Computed values

ZrRuIrSi2 (space group I-4m2), on the lattice of ZrRuCoSi2 / r2SCAN / calculated energy gap 0.0 eV
trigonal Na2TiCl6 (space group P-3m1) / RS-DDH / calculated energy gap 4.7 eV
CdPtNiZn (space group I-4m2) / HSE06 / calculated energy gap 0.0 eV
rhombohedral TiAs2S6 (space group R3), -1.5% biaxial strain in the (0001) plane / r²SCANh+SOC / calculated energy gap 2.0 eV